Calculated properties

Task: estimate the r²SCAN+rVV10 with HSE06 band edges result for Cu on In's site in zinc-blende InSb (space group F-43m) (remark: a further charge may be stable; this method missed its lab check).
Answer: maximum stable charge state 0.00 e

Q: What does DD-RSH-CAM give for Gd on Ti's site in rutile TiO2 (space group P42/mnm) (remark: this method missed its lab check)?
A: The maximum stable charge state is 1 e and the lower limit of the stable charge states is -1 e.

Task: estimate the DD-RSH-CAM result for an Au-on-Zr substitution in triclinic HfZrO4 (HZO) (space group P-1) (chemically ordered alloy).
Answer: maximum stable charge state 1 e and lower limit of the stable charge states -3 e

Task: estimate the HSE06 hybrid DFT result for a Gd-on-Si substitution in tetragonal GeSi3 (space group P-4m2) (ordered alloy, Wyckoff position 2g with 2 Si and 2 Ge neighbors at an average distance of 2.38 Å) (remark: this method missed its lab check).
Answer: maximum stable charge state 1 e and lower limit of the stable charge states -1 e